Compound & Space group & System & Functional & Remark & Result \\
\hline
monoclinic RuAsSe (100) & P2$_{1}$ & 11.2 Å thick & r²SCAN & - & IP 5.23 eV \\
orthorhombic Ti-V compound Ti$_{3}$V (110) & Cmcm & 10.8 Å thick & r²SCAN & - & density of states N(E) averaged over approximately E$_{F}$ ± 0.2 eV 1.253 states/eV per atom \\
monoclinic Cd$_{2}$SeTe & Cm & P substituting for Se (site 4 of 4), sublattice concentration 1/8 & r2SCAN+rVV10 & - & theoretical maximum bandgap in the neighbourhood of the Fermi energy 0.897 eV; theoretical energy separation between the highest filled and lowest empty states 0.000 eV \\
orthorhombic Ti-Co-Al compound TiCo$_{7}$Al$_{8}$ & Cmmm & middle dopant pair & PBEsol & - & density of states N(E) averaged over approximately E$_{F}$ ± 0.4 eV 0.599 states/eV per atom; spin polarization near the Fermi level 18.97 %; total magnetic moment per cell 4.381 μ_B; maximum atom-resolved spin moment 0.551 μ_B; energy change ΔE on forming the pair from isolated defects -0.470 eV \\
hexagonal TiCoSi (titanium cobalt silicide) & P$\bar{6}$2m & Nb substituting for Ti, sublattice concentration 1/9 & optPBE-vdW & doubtful: it includes the strain energy of another functional's geometry & ΔE$_{sub}$ 0.50 eV \\
orthorhombic Ti-Rh-Pd-Cu compound TiRhPdCu & Pmmm & Ta substituting for Ti, sublattice concentration 1/8 & r²SCAN & - & density of states N(E) averaged over approximately E$_{F}$ ± 0.4 eV 0.500 states/eV per atom \\
cubic Au-In-Sn compound AuInSn & F$\bar{4}$3m & Ga substituting for In, sublattice concentration 1/8 & SG4 & doubtful & density of states N(E) averaged over approximately E$_{F}$ ± 0.4 eV 0.333 states/eV per atom \\
tetragonal Fe-Pt-Ni compound Fe$_{4}$Pt$_{5}$Ni & P4/mmm & - & EAM (force field) & - & c$_{44}$ 87.74 GPa; Poisson's ratio ν$_{H}$ in the Hill approximation 0.378; longitudinal wave velocity of the polycrystalline aggregate 4.206 km s⁻¹; v$_{t}$ (polycrystal) 1.865 km s⁻¹; Debye characteristic temperature from elastic data 268.0 K \\
monoclinic Hf$_{2}$ZrTiSe$_{8}$ (hafnium zirconium titanium selenide) & C2/m & - & rev-vdW-DF2 & - & volume 24.9 A^3/atom \\
Pd2ZnIn & Fm-3m & (110) surface, 4.4 Å film & r2SCAN+D3(BJ) & - & work function Φ 4.45 eV \\
monoclinic Au-Ag-Zn compound Au$_{6}$Ag$_{2}$Zn$_{3}$ & C2/m & - & PET-OMat-S (machine-learned potential) & - & volume 17.0 A^3/atom \\
rhombohedral Y$_{3}$C (yttrium carbide) & R$\bar{3}$m & (11$\bar{2}$0) face, 5.3 Å thick & HSE06 & - & work function Φ 2.99 eV \\
trigonal W$_{3}$MoS$_{4}$Se$_{2}$Te$_{2}$ & P3m1 & As substituting for S (site 4 of 4), sublattice concentration 1/16 & r2SCAN+D3(BJ)-ATM & doubtful & total magnetic moment per cell 0.240 μ_B; maximum atom-resolved spin moment 0.026 μ_B \\
tetragonal Ga-Sn-Bi compound Ga$_{2}$SnBi$_{2}$ & I4/mmm & Pb substituting for Sn, sublattice concentration 1/5 & SOGGA11 & doubtful: it includes the strain energy of another functional's geometry & ΔE$_{sub}$ 0.15 eV \\
Mg2Pt4Pd2B & I4/mmm & (101) surface, 4.6 Å film & PBEsol & - & work function Φ 5.32 eV \\
orthorhombic Fr$_{9}$Bi$_{2}$Sb (francium bismuth antimonide) & Immm & - & r²SCAN & - & ΔH$_{mix}$ relative to Fr$_{3}$Bi (Fm$\bar{3}$m) and Fr$_{3}$Sb (Fm$\bar{3}$m) 0.201 meV atom⁻¹ \\